- clean (110) surface of tungsten, reaction MoCl5 → MoCl4* + Cl* at a full inhibitor layer of 1-hexyne (bound by BuCCH → C6H9* + ½ H2; 5.4 per nm²), less one molecule per cell,, cell footprint 1.48 nm², gas pressure set to 10 Pa: transition-state theory on rev-vdW-DF2//r²SCAN+rVV10 (remark: not checked against measurements; an unconfirmed saddle; other bonds change too; the adsorbed precursor is ionized, so this holds only at about one per cell; the inhibitors move aside, over an unknown barrier; the top may be a constrained point on the way into the layer; with estimated vibrations) Arrhenius Ea of the reaction from the adsorbed state at 400 °C 0.18 eV, log10 k_fwd (k_fwd in s⁻¹, adsorbed reactant) at 400 °C 10.1, log₁₀ of the forward reaction rate per surface site (s⁻¹) at 400 °C, back reaction ignored 1.6
- CH3CH(CH3)NCH on Ni(111): rev-vdW-DF2 closest C(ads)–Ni(surf) contact 1.86 Å, closest N(ads)–Ni(surf) contact 1.92 Å, longest intra-adsorbate C-N bond length 1.49 Å, r_max(C–C), adsorbate-internal bonds 1.53 Å